scandium carbodiimide in R-3c, rhombohedral, temp. 600 K by DFT (r2SCAN) → phononic part of the thermal conductivity 4.4 W/mK, κ_L (isotopically pure) 4.4 W/mK, lattice thermal conductivity κ_L for 100 nm grains 3.6 W/mK, thermal diffusivity α (lattice only) 1.8 mm²/s, heat-capacity-weighted anharmonic phonon linewidth as a percentage of frequency 3.9
GdCu3Fe4O12 in Im-3, cubic, temp. 300 K by r2SCAN+U → phonon frequency at 50% of cumulative κ_lat (grain size 100 nm) 116 cm⁻¹, phonon frequency at 90% of cumulative κ_lat (grain size 100 nm) 300 cm⁻¹